Computed values

| crystal | case | functional | remark | diagonal element of the isotropic on-site force-constant matrix of Cd [eV/Å²] |
|---|---|---|---|---|
| InAs (indium arsenide) | Cd_In center, q = -1 | DFT-r2SCAN | the host's gap nearly or wholly closes in this functional | 5.8 |